Task: estimate the r²SCAN+SOC result for the (100) surface of SrIn2I4 (C2/m) (6.1 Å film).
Answer: conduction band minimum below the vacuum level 3.08 eV